First-principles data

## Sr2BiRuO6 in P21/c
r2SCAN with spin–orbit coupling results
orbital moments (spins along [1 0 0.96], Ru): -0.016 μB
orbital moments (spins along b, Ru): -0.014 μB

## SrFeO2Br in C2/m
r2SCAN with spin–orbit coupling results
orbital moments (spins along [0.44 1 −0.31], Fe): 0.018 μB
orbital moments (spins along [−0.17 1 0.18], Fe): 0.017 μB

## Co-Rh-Ga compound CoRhGa2 in P4/mmm
r2SCAN with spin–orbit coupling results
orbital moments (spins along b, Co): 0.037 μB

## GeV4Se4S4 in F-43m
r2SCAN with spin–orbit coupling results
orbital moments (spins along a, Se): 0.007 μB
orbital moments (spins along b, Se): 0.010 μB